Calculated properties

According to MS1, Nb4TaAlMo2 (P4/mmm, No. 123) (remark: doubtful: it includes the strain energy of another functional's geometry) has a formation energy referenced to the Fm-3m phases of Nb2AlMo and Nb2TaMo of -29.54 meV/atom.
According to PBEsol, Nb8Ta3AlMo4 (Pm-3m, No. 221) (remark: doubtful) has a formation energy referenced to the Fm-3m phases of Nb2AlMo and Nb2TaMo of -17.19 meV/atom.
According to r2SCAN, Nb8TaAl3Mo4 (Pm-3m, No. 221) (remark: doubtful) has a formation energy referenced to the Fm-3m phases of Nb2AlMo and Nb2TaMo of -30.42 meV/atom.